{"formula": "amorphous indium-gallium oxide (1:1 In:Ga)", "case": "O atom (bonded to 1 In and 2 Ga at 1.86 to 2.15 Å) (the lower in coupling of 2 such), defect-free, melt-quenched sample 6", "xc": "HSE06 on r2SCAN geometries", "remark": "such values missed their lab check; a learned potential made the glass", "oxygen-17 quadrupolar coupling C_Q [MHz]": 4.51}
{"formula": "amorphous In-Ga oxide (In:Ga = 2:1)", "case": "O atom (bonded to 3 In and 1 Ga at 1.91 to 2.30 Å), defect-free, quenched sample 5", "xc": "HSE06 on r2SCAN geometries", "remark": "such values missed their lab check; a learned potential made the glass", "oxygen-17 quadrupolar coupling C_Q [MHz]": -3.62}